DFT results

orthorhombic Cu5Pt5Sr2 [Pmmm] by r²SCAN -> volume 17 Å³ per atom
hexagonal Sc2PTe [P63/mmc] by r²SCAN -> N_3d(EF) of Sc in states/(eV·Sc atom) 0.88, N_3p(EF) of P in states/(eV·P atom) 0.041, N_5s(EF) of Te in states/(eV·Te atom) 0.003, N_5p(EF) of Te in states/(eV·Te atom) 0.055
tetragonal AlMn2Ti3 [P4/mmm] by r²SCAN -> mean Ti Bader volume 10.6 Å^3, mean Mn Bader volume 17.1 Å^3, mean Al Bader volume 18.7 Å^3
monoclinic ZnCu6RhSr2 [C2/m] by r²SCAN -> volume 19 Å³ per atom
LaGdNi4In2 [Pmm2] by r²SCAN -> on-site magnetic moment m_Gd 7.03 μ_B
Hf3CPN [P-3m1] by r²SCAN -> CIE 1976 lightness 78, a* (CIELAB colour) 4, CIELAB b* (+ yellow, − blue) 11, C* value in CIELAB color space 12
tetragonal Al12Ca [I4/mmm] by r²SCAN -> heat of formation 0.0 eV atom⁻¹
CsICl2 [R-3m] by r²SCAN+rVV10 -> band gap pressure coefficient -59.0 meV/GPa, theoretical band gap volume deformation potential 0.93 eV, theoretical rate of change of the minimum vertical gap with the natural logarithm of volume 0.45 eV, bulk modulus (K) 15.7 GPa
rhombohedral BiRh8Y3 [R3m] by r²SCAN -> theoretical electronic band gap 0.0 eV
MgCdZn2S4 [I-42m] by r²SCAN -> B0 68 GPa
monoclinic SnZnAg2TeS3 [Cm] by r²SCAN+rVV10 -> bulk/shear modulus ratio 3.60, P-wave velocity VP 3.87 km s⁻¹, transverse acoustic velocity 1.74 km s⁻¹, average acoustic velocity 1.97 km s⁻¹, characteristic Debye temperature Θ 202 K, theoretical minimum κL 0.49 W/(m·K)
trigonal VErCsBr6 [P312] by r²SCAN+U+rVV10 -> volume 38 Å³ per atom